Simulation summary

ωB97M-V/SMD//B3LYP-D4 with 12 explicit outer waters predicts that aqueous [NiCl(H2O)5]⁺ (octahedral, triplet) has a total IAO charge on the outer water molecules of 0.29 e.